Calculated properties

We ran r²SCAN-D4//ωB97X-D3(BJ) on the gas-phase protolysis Cu(acac)2 + (CH3)3CNH2 → Cu((CH3)3CNH)(acac) + Hacac (Hacac: acetylacetone (enol), acac: acetylacetonate) (remark: the same calculation in ωB97M-V missed its lab check on transition metals' reaction enthalpies) and found that its ΔH_rxn at 298 K is 84.1 kJ mol⁻¹.